Simulation summary

We ran TASK on a Si vacancy near the interface of a HfO2/SiO2 stack on Si(001) (3.0 Å into the Si from interface 1, the upper (001) face of Si against SiO2, at a site bonded to 4 Si) (remark: one site in one model; a nearby site is lower; a lower state of another sort isn't counted; the same calculation in HSE06 missed its lab check) and found that its transition level above valence band of Si (0/-1) is 0.55 eV.